oxygen vacancy (V_O) close to the interface between amorphous SiO2 and amorphous InGaZnO4 (model 2), layer: amorphous InGaZnO4, distance from interface 2: 4.4 Å, bonded atoms: 1 Ga + 1 In + 1 Zn
functional: HSE06
remark: one site in one model; one charge is only metastable; the defect moves or rebonds away from this site; a nearby site is lower; a lower state of another sort isn't counted; not converged with the cell's size; a lower structure may be missing; this method missed its lab check; includes rebonding
vertical level above valence band of amorphous InGaZnO4 (charge +1 to +2): 1.63 eV
mass-weighted displacement ΔQ between the charge states (+2/+1): 28.2 amu^½ Å